Computed values

| crystal | case | method | remark | log₁₀(r(TiN(100))/r(SiO$_{2}$)), T = 150 °C | log₁₀(r(TiN(100))/r(SiO$_{2}$)), T = 250 °C | log₁₀(r(TiN(100))/r(SiO$_{2}$)), T = 350 °C |
|---|---|---|---|---|---|---|
| bare TiN(100) versus amorphous SiO$_{2}$ with 4.1 OH per nm² | initial uptake of dicarbonyl(methylcyclopentadienyl)(nitrosyl)molybdenum with no inhibitor, 10 Pa precursor partial pressure | transition-state theory on rev-vdW-DF2//r2SCAN+rVV10 (no better than guessing on published processes) | this method missed its lab check on sticking probabilities; first steps on ideal surfaces, not a film's selectivity; one patch of a glass that a learned potential made; the slab has a lower form; this approach missed its lab check on selectivity; uptake on TiN(100) may be too high | 15.3 | 13.4 | 12.0 |